We ran HSE06 on tetragonal NO6Zr2PF6 [No. 109] and found that its calculated least direct gap is 4.14 eV and its calculated band gap with spin-orbit coupling is 4.13 eV.
We ran HSE06 on orthorhombic ordered In0.5Al0.5OHF2 [No. 74] and found that its calculated least direct gap is 5.74 eV, its density is 2.88 g/cm³ and its energy above competing phases is 27 meV/atom.